First-principles data

| Compound | Symmetry | System | Method | Remark | Result |
|---|---|---|---|---|---|
| Ti4N2AsSb | P-6m2 | - | SevenNet-l3i5 (machine-learned potential) | doubtful: it relaxed to a cell whose proportions differ from the given one's by over 8% | modulus of rigidity (Hill average) 46.37 GPa; polycrystalline Young's modulus (Hill) 124.7 GPa; elastic stiffness constant C11 214.7 GPa; elastic stiffness constant C12 102.7 GPa; elastic stiffness constant C13 96.48 GPa; elastic stiffness constant C33 189.3 GPa |
| Te4Sb3AsCl4 | Cm | (001)-plane biaxial strain: -3% | rVV10 | - | wavenumber of the lowest-lying optical phonon at the Brillouin zone centre (negative if imaginary) 38.41 cm-1 |
| InNiPdCd | F-43m | - | DFT-HSE06 | - | elastic stiffness constant C44 63.68 GPa; Poisson's ratio (Voigt–Reuss–Hill average) 0.387 |
| ordered SnSe0.5Te0.5 | R-3m | - | DFT (LDA) | - | average volume per atom 28.0 Å^3/atom |